DFT results

DFT (PBEsol) run on AgEuFS [#129] finished: bulk modulus B = 74 GPa
DFT (PBEsol) run on C₃Ti₂V₂ [#139] finished: bulk modulus B = 249 GPa
MS-B86bl run on RhV [#221] finished: electronic density of states near the Fermi level (within about 0.2 eV) = 1.087 states/eV per atom, avg. Fermi velocity v_F = 3.683 10⁵ m/s, spin polarisation of the electronic states near the Fermi level = 68.24 %, maximum spin magnetic moment on a single atom = 1.530 μ_B
r²SCAN+rVV10 run on CoTeI [Pmmn] finished: longest I bond length in the first coordination shell = 2.590 Å
evGW@r²SCAN run on LiBiS2 [R-3m], +0.75% biaxial strain in the (0001) plane finished: computed direct band gap = 2.193 eV
r2SCAN meta-GGA run on Ta6NiPt3 [Amm2], +0.75% biaxial strain in the (100) plane (remark: without LO-TO splitting) finished: top zone-centre optical mode = 182 1/cm
r2SCAN meta-GGA run on AlBN₂ [#26] finished: unit-cell parameter a = 2.825 Å, unit-cell edge length b = 5.003 Å, c lattice constant = 4.554 Å, ρ_calc = 3.395 g cm⁻³, average distance from each atom to its closest neighbor = 1.659 Å, shortest Al–neighbor distance in the first coordination shell = 1.835 Å
r2SCAN meta-GGA run on CsO4Br [F-43m] finished: average electron effective mass = 0.70 m_0
MACE-MPA-0 (machine-learned potential) run on SnZnZr [#194] (remark: doubtful: it relaxed to a cell whose proportions differ from the given one's by over 8%) finished: G_H = 44.24 GPa, isotropic Young's modulus in the Voigt–Reuss–Hill (VRH) scheme = 114.3 GPa, Hill-averaged Poisson ratio = 0.292, aggregate compressional wave velocity V_P = 4.423 km/s, S-wave velocity of the polycrystalline material = 2.397 km/s, Debye temperature (elastic) = 294.4 K
MACE-MPA-0+D3(BJ) (machine-learned potential) run on HfN₂O₄Y₂Zr [#5] finished: softest optical mode frequency at q = 0 (negative if unstable) = 100.4 1/cm
r²SCAN+SOC run on As₄B₂Ga₃N [#160] finished: electronic density of states near the Fermi level (within about 0.2 eV) = 0.053 states/eV per atom
v2-sregTM run on BaBiO₆Pt [#149] finished: electronic density of states near the Fermi level (within about 0.2 eV) = 0.874 states/eV per atom
HSE06 hybrid DFT run on AgMgSn₂Sr [#119] (remark: without LO-TO splitting) finished: top zone-centre optical mode = 233 1/cm
EV93 run on CaLa₂O₆Si [#148] finished: m_h* (harmonic average over directions) = 1.577 m_0
optPBE-vdW run on As₂Nb [#12], biaxially strained by +1.5% in the (001) plane finished: E_strained − E_unstrained = 6.346 meV/atom, average in-plane stress (σ_xx + σ_yy)/2 (tensile > 0) = 3.607 GPa
HSE06 hybrid DFT run on otavite (CCdO₃) finished: computed direct band gap = 5.323 eV